DFT results

Calculations on W4RuRhAl6 intermetallic (P-3m1, No. 164) with DFT (PBEsol) yield an energy of formation of -0.27 eV per atom. With PET-MAD-S 1.6 (machine-learned potential), we obtain for Cd3PdGa3Sn2 (P-62m) an energy of formation of -0.04 eV per atom. With MS-B86bl, we obtain for lead cadmium tin telluride (Pb2CdSnTe4) (R3m, No. 160) (remark: doubtful: it includes the strain energy of another functional's geometry) an energy of formation of -0.32 eV per atom. Calculations on scandium aluminum telluride (Sc3AlTe6) (R-3, No. 148) with LAK (remark: doubtful: it includes the strain energy of another functional's geometry) yield an energy of formation of -1.01 eV per atom. Calculations on Co8Al intermetallic (I4/mmm, No. 139) (spins ferromagnetic) with mBEEF (remark: doubtful: it includes the strain energy of another functional's geometry) yield an energy of formation of -0.19 eV per atom. Calculations on titanium lead selenide (TiPbSe) (P4/nmm, No. 129) with BEEF-vdW yield an energy of formation of -0.18 eV per atom. With SevenNet-l3i5 (machine-learned potential), we obtain for TaV2 intermetallic (Cmmm, No. 65) an energy of formation of -0.02 eV per atom. Calculations on magnesium lanthanum iron sulfide (MgLa2FeS6) (R-3, No. 148) with r2SCAN meta-GGA (remark: doubtful) yield an energy of formation of -1.59 eV per atom.